First-principles data

| crystal | symmetry | theory | result |
|---|---|---|---|
| Ir$_{2}$W | #63 | r²SCAN | average interband dielectric loss factor ε″ over the 800–2500 nm band 59 |
| Al$_{7}$CuY$_{2}$ | #99 | r²SCAN | average Bader volume of Y 17.0 Å3; average Bader volume of Cu 26.8 Å3; average Bader volume of Al 17.8 Å3 |
| Al$_{2}$ZnSiO$_{6}$ | #15 | r²SCAN | energy above hull (E$_{hull}$) 102 meV atom⁻¹; E$_{coh}$ 5.87 eV atom⁻¹; density 2.78 g/cm³ |
| Sr2AlUS6 | P21/c | r²SCAN | calculated bandgap energy 1.21 eV |
| ordered Ta$_{0.5}$Nb$_{0.5}$W | #123 | r²SCAN | real part ε$_{1}$ of the complex permittivity for 633 nm light -4.3; dielectric loss factor ε″ at 633 nm wavelength 17 |
| CuGdSi | #194 | r²SCAN | average Bader volume of Gd 17.6 Å3; average Bader volume of Cu 17.1 Å3; average Bader volume of Si 22.6 Å3 |
| AuPtSr$_{2}$ | #38 | r²SCAN | ε″ (interband, 3 eV) 11; ε″ (interband, 5 eV) 4.3 |
| Mn$_{4}$Ti$_{5}$ | #164 | r²SCAN | stiffness coefficient c$_{11}$ 143 GPa; stiffness coefficient c$_{12}$ 44.7 GPa; stiffness coefficient c$_{13}$ 37.6 GPa; stiffness coefficient c$_{33}$ 186 GPa; stiffness coefficient c$_{44}$ 51.6 GPa; stiffness coefficient c$_{14}$ 3.1 GPa |